clean Ru(0001), RuO4 adsorbed on a full inhibitor layer of hexafluoroacetylacetone (enol) (bound by Hhfac → C5HO2F6* + ½ H2; 2.5 per nm²), less one molecule per cell,, surface cell area 1.57 nm²; rev-vdW-DF2//r2SCAN+rVV10 (remark: not checked against measurements); non-dissociative adsorption energy (negative if bound) -4.00 eV
bare W(110), HfCl4 adsorbed on a full inhibitor layer of acetylacetone (enol) (bound by Hacac → C5H7O2* + ½ H2; 2.7 per nm²), less one molecule per cell,, 1.48 nm² cell; rev-vdW-DF2//r2SCAN+rVV10 (remark: not checked against measurements); non-dissociative adsorption energy (negative if bound) -2.57 eV